## bcc indium(110), 13.1 Å thick film
DFT (LDA) results
surface energy: 0.53 J/m²
measured: In (phase not stated): mean surface energy = 0.674 J/m² (high temperature, printed temperature unit doubtful)

## B2 nickel monoaluminide(110), 4.0 Å thick film
PET-OMat-S (machine-learned potential) results
surface energy: 1.60 J/m²

## half-Heusler TaFeSb(110) (space group F-43m), 10.4 Å thick film
WC results
remark: doubtful: it includes the strain energy of another functional's geometry
surface energy: 2.31 J/m²

## Ge2BiSbTe5(010) (space group Cm), 9.1 Å thick film
SevenNet-l3i5 (machine-learned potential) results
surface energy: 0.12 J/m²

## GeSiO4(100) (space group Cmmm), 6.1 Å thick film
DFT-PBEsol results
surface energy: 1.03 J/m²

## PdInSn (space group P3m1), (11-20) surface, 5.1 Å film
revPBE results
remark: doubtful: it includes the strain energy of another functional's geometry
surface energy: 0.55 J/m²

## AlBAs2(11-20) (space group R3m), 9.3 Å thick film
DFT-r2SCAN results
remark: doubtful: it includes the strain energy of another functional's geometry
surface energy: 0.67 J/m²

## ε-Cu3Sb (space group Pmmn), (100) surface, 8.6 Å film
DFT-PBE results
surface energy: 0.73 J/m²